DFT results

Crystal; Symmetry; System; Functional; Result
MgTeO4; P21/c; -; r²SCAN; "vertical energy gap from the conduction band edge to the next band up 3.27 eV; minimum splitting between the top two valence bands near the VBM 0.23 eV; effective hole mass mh* along the direction of smallest mass 1.64 mₑ; effective hole mass mh* along the direction of largest mass 3.04 mₑ; splitting between the spin-up and spin-down valence band maxima 0.00 eV; VB1–VB2 splitting at the VBM 0.30 eV"
Ba2Sr(BO3)2; C2/m; -; r²SCAN; total magnetic moment per atom 0.00 μB/atom
pyrochlore Bi2Pt2O7; -; -; DD-r²SCANH with spin-orbit coupling; DD-r²SCANH direct–fundamental gap difference Eg,dir − Eg 0.11 eV
Pd3Pt2Sb; Cmmm; (001) surface; r²SCAN; surface energy γ 1.48 J/m2